DFT results

At the r2SCAN+rVV10 level, CsCaTmCl₆ (cesium calcium thulium chloride) [P312, no. 149] shows an in-plane electron effective mass m*_ab of 3.1 m_0 and a m_e* along c of 6.8 m_0.